Computed values

Task: estimate the v2-sregTM result for SrCuO2 (No. 63).
Answer: DOS within ~0.4 eV of EF 0.181 states/eV per atom

Q: What does PBEsol+U+SOC give for an isolated sheet of NiC4N2H8O4 (No. 12) (number of layers: 1)?
A: The magnetization M is 0.1 μB/atom.